Simulation summary

When a surface Zn atom (bonded to O and 2 F, and to Cl of the adsorbate; 1.3 Å below the adsorbate-free surface's top heavy atom) beside reacted SiCl4 (split into Cl3Si (on O) and Cl (on Zn)) on wurtzite ZnO(10-10) fluorinated to 11.9 F/nm² (coverage 0.75 per nm²) is calculated with HSE06 ΔSCF on r2SCAN+rVV10 geometries (remark: its lab check passed, but had no case like this; the surface is metastable, as it has a lower form; its calibration, in a metal, may not carry over; other products may be lower), the core-level Zn 2p3/2 binding energy (from the vacuum level of the adsorbate-free surface, calibrated to one measured line) is 1028.92 eV.